DFT results

## model 4 of SiO$_{2}$ on polar 4H-SiC surfaces, C atom (bonded to 1 C at 1.53 Å and 3 Si at 1.90 to 1.93 Å; 1.2 Å from the defect's centre; 1.3 Å into the 4H-SiC from the interface at the Si face (0001) of 4H-SiC) at a regular C-C bond with added H (charge 0; spin moment 1 μB; 1.0 Å into the 4H-SiC from the interface at the Si face (0001) of 4H-SiC) in a stack
PBEsol ΔSCF on HSE06 geometries results
remark: atoms' shifts narrowly missed their lab check; one small model of the interface; the mean of any spin-split line; the passivant doesn't stay bonded at the defect; the named bond stays whole, and another breaks
C 1s core-level shift relative to the mean binding energy inside defect-free 4H-SiC: 0.79 eV

## amorphous SiO2 with 4.1 OH per nm², C atom (in C8H18N2W; bonded to 3 H and C; one of 6 alike) of the adsorbed product of the step O-H* + O-W(NtBu)2(NMe2)* → (O)2W(NtBu)2* + HNMe2 (earlier: W(NtBu)2(NMe2)2 binds at O-H and loses NMe2 as HNMe2), coverage 0.69 per nm²
r2SCAN ΔSCF on r2SCAN+rVV10 geometries results
remark: not checked against measurements; one small patch, and a learned potential made the glass; the surface is metastable, as it has a lower form; the product may have lower forms
core-level C 1s binding-energy shift (relative to C bonded to 3 H and C in gaseous W(NtBu)2(NMe2)2): -0.05 eV
initial-state part of the C 1s shift (relative to C bonded to 3 H and C in gaseous W(NtBu)2(NMe2)2): 0.46 eV
final-state (screening) part of the C 1s shift (relative to C bonded to 3 H and C in gaseous W(NtBu)2(NMe2)2): -0.51 eV

## clean α-Al$_{2}$O$_{3}$(0001), C atom (bonded to 3 H and C) of intact adsorbed Pt(MeCp)Me3, adsorbed at an areal density of 0.73/nm²
PBEsol ΔSCF on r2SCAN+rVV10 geometries results
remark: not checked against measurements
core-level C 1s binding-energy shift (relative to C bonded to 3 H and C in gaseous Pt(MeCp)Me3): -0.71 eV

## fluorinated m-HfO$_{2}$($\bar{1}$11) slab with 18.3 F atoms per nm² of surface, C atom (bonded to 3 H and N; one of 8 alike) of intact adsorbed Hf(NMe2)4, adsorbed at an areal density of 0.76/nm²
PBEsol ΔSCF on r2SCAN+rVV10 geometries results
remark: not checked against measurements; the surface is metastable, as it has a lower form; a bond of the surface opens
C 1s XPS chemical shift vs. C bonded to 3 H and one N in gaseous tetrakis(dimethylamido)hafnium: 1.36 eV

## adsorbate-free Mo(110), C atom (bonded to 2 H and 2 C) of intact adsorbed butanal, adsorbed at an areal density of 0.89/nm²
r2SCAN ΔSCF on r2SCAN+rVV10 geometries results
remark: not checked against measurements
core-level C 1s binding-energy shift (relative to C bonded to 2 H and 2 C in gaseous butanal, 1.52 and 1.52 Å from its heavy neighbours, after adding the adsorbate-free surface's work function): -1.19 eV
initial-state part of the C 1s shift (relative to C bonded to 2 H and 2 C in gaseous butanal, 1.52 and 1.52 Å from its heavy neighbours, after adding the adsorbate-free surface's work function): 0.95 eV
final-state (screening) part of the C 1s shift (relative to C bonded to 2 H and 2 C in gaseous butanal, 1.52 and 1.52 Å from its heavy neighbours, after adding the adsorbate-free surface's work function): -2.14 eV

## adsorbate-free Ru(0001), C atom (in CH3Al; bonded to 3 H and Al) of reacted AlMe2Cl (split into CH3Al (on Ru), CH3 (on Ru) and Cl (on Ru)), adsorbed at an areal density of 0.99/nm²
RPBE ΔSCF on r2SCAN+rVV10 geometries results
remark: not checked against measurements; other products may be lower
C 1s CLS (reference: C bonded to 3 H and Al in AlMe2Cl gas, WF of the adsorbate-free surface added): -1.51 eV

## AlN(10$\bar{1}$0) (clean surface), C atom (in C3H9Si; bonded to 3 H and Si; one of 2 alike) of reacted SiMe3Cl (split into C3H9Si (on Al and N) and Cl (on Al)), adsorbed at an areal density of 1.08/nm²
HSE06 ΔSCF on r2SCAN+rVV10 geometries results
remark: not checked against measurements; other products may be lower
ΔBE(C 1s) vs. C bonded to 3 H and 1 Si in Me3SiCl(g): -1.36 eV

## silicon (100) surface (2×1) whose dimers each carry one hydrogen atom and one OH group, with all the groups on the same side of the row, C atom (bonded to 3 H and Al; one of 2 alike) of intact adsorbed AlMe2(OiPr), adsorbed at an areal density of 0.85/nm²
HSE06 ΔSCF on r2SCAN+rVV10 geometries results
remark: not checked against measurements
C 1s XPS chemical shift vs. gas-phase DMAI (its C bonded to 3 H and Al): -2.38 eV

## clean C54-TiSi$_{2}$(001), C atom (bonded to H, 2 C and Co, and to Ti of the surface; C-C 1.45 Å, C-Co 2.00 Å, C-surface Ti 2.45 Å) of intact adsorbed CoCp2, adsorbed at an areal density of 0.64/nm²
PBEsol ΔSCF on r2SCAN+rVV10 geometries results
remark: not checked against measurements; the thin slab distorts; the surface is metastable, as it has a lower form; partly dissociated, with a bond stretched by over 18%
ΔE$_{B}$(C 1s) relative to C bound to 4 H in CH$_{4}$(g), with the adsorbate-free work function φ added to the Fermi-referenced E$_{B}$: -2.61 eV

## bare Ir(111), C atom (bonded to 3 H and C; C-C 1.52 Å) of intact adsorbed Ru(EtCp)2, coverage 0.98 per nm²
RPBE ΔSCF on r2SCAN+rVV10 geometries results
remark: not checked against measurements; partly dissociated, with a bond stretched by over 18%; at best metastable, as a reacted form is lower; the hole is probably overscreened in this small cell
core-level C 1s binding-energy shift (relative to C bonded to 3 H and C in gaseous Ru(EtCp)2, after adding the adsorbate-free surface's work function): -0.16 eV